Formula & Case & Method & Remark & Result \\
\hline
aqueous equilibrium [Si(C6H4O2)(OH)3]⁻ + C6H6O2 ⇌ [Si(C6H4O2)2(OH)]⁻ + 2 H2O & ligand, in any protonation state: catecholate & DLPNO-CCSD(T)/CBS//B3LYP-D4 plus ωB97M-V/SMD solvation with no outer waters & not checked against measurements, and ωB97M-V/SMD's mean absolute error on binding constants is 8.1 log units & decimal logarithm of the equilibrium constant K at 25 °C 5.4 \\
reaction [HfF$_{2}$(OH)$_{4}$]²⁻ + HF ⇌ [HfF$_{3}$(OH)$_{3}$]²⁻ + H$_{2}$O in aqueous solution & - & r2SCAN-D4/SMD//B3LYP-D4 with no outer waters & not checked against measurements, and ωB97M-V/SMD's mean absolute error on binding constants is 8.1 log units & decimal logarithm of the equilibrium constant K at 25 °C 12.5 \\
the aqueous equilibrium [WO3(OH)]⁻ + C6H8O7 ⇌ [WO2(C6H6O7)(OH)]⁻ + H2O & ligand, in any protonation state: citrate & PBE0-D3(BJ)/SMD//B3LYP-D4 with 12 explicit outer waters & not checked against measurements, and ωB97M-V/SMD's mean absolute error on binding constants is 1.8 log units & decimal logarithm of the equilibrium constant K at 25 °C 7.4 \\
formation of [VO(H$_{3}$SiO$_{4}$)(OH)$_{2}$] and H$_{2}$O from [VO(OH)$_{3}$] and H$_{4}$SiO$_{4}$ in aqueous solution & ligand, in any protonation state: silicate & ωB97M-V/SMD//B3LYP-D4 with 12 explicit outer waters & not checked against measurements, and ωB97M-V/SMD's mean absolute error on binding constants is 1.8 log units & decimal logarithm of the equilibrium constant K at 25 °C 2.5; standard Gibbs energy of reaction (Δ$_{r}$G°) at 25 °C -14.2 kJ/mol \\